Computed values

Co1 La6 Mg2 Ru1 in Fm-3m, no. 225 / DFT-r2SCAN / absorption of a small sphere in water (400 to 700 nm) 22 μm²/μm³ / absorption of a small sphere in water (700 to 1350 nm) 5.8 μm²/μm³
Al1 Cu4 Ga1 Sc1 Ti1 in P4/mmm, no. 123 / DFT-r2SCAN / absorption of a small sphere in water (400 to 700 nm) 14 μm²/μm³ / absorption of a small sphere in water (700 to 1350 nm) 6.6 μm²/μm³